Ba3ZrCr2O9 [P-3m1], neutral Li interstitial, 30-atom cell
functional: r²SCAN
largest host-atom relaxation distance: 0.354 Å

Fe-Al compound Fe3Al4 [No. 12], neutral C interstitial, supercell size: 42 atoms
functional: GGA-PBEsol
largest host-atom relaxation distance: 0.154 Å

sodium copper manganese selenide (NaCuMnSe2) [No. 8], neutral interstitial Se, supercell size: 30 atoms
functional: GGA-PBEsol
largest host-atom relaxation distance: 0.307 Å

barium yttrium zinc germanide (BaYZn2Ge2) [No. 194], neutral H interstitial, supercell size: 36 atoms
functional: r²SCAN
largest host-atom relaxation distance: 0.252 Å

Cs2CoS2F [No. 164], neutral interstitial Co, supercell size: 24 atoms
functional: r²SCAN
remark: doubtful
largest host-atom relaxation distance: 0.444 Å

Sr-Pd-Zn compound Sr2Pd2Zn3 [No. 12], neutral B interstitial, supercell size: 28 atoms
functional: r²SCAN
largest host-atom relaxation distance: 1.197 Å

ordered W0.5Mo0.5CuAl4 [No. 149], neutral B interstitial, supercell size: 36 atoms
functional: r²SCAN
largest host-atom relaxation distance: 0.549 Å

cobalt antimonide (Co2Sb3) [No. 167], neutral interstitial Sb, supercell size: 30 atoms
functional: r²SCAN
largest host-atom relaxation distance: 0.334 Å

ordered Mg0.5Zn0.5In2O4 [No. 160], neutral interstitial O, supercell size: 28 atoms
functional: HSE06
largest host-atom relaxation distance: 0.664 Å

CrNi14Cu [P4/mmm], neutral B interstitial, 32-atom cell
functional: GGA-PBEsol
largest host-atom relaxation distance: 0.136 Å

rubidium silver bromide (Rb2AgBr3) [No. 62], neutral Br vacancy (site 2 of 3), supercell size: 48 atoms
functional: GGA-PBEsol
largest host-atom relaxation distance: 1.088 Å

Sr-Ag-Ga-Sn compound SrAg2GaSn [No. 44], neutral interstitial Ga, supercell size: 25 atoms
functional: r²SCAN
largest host-atom relaxation distance: 0.957 Å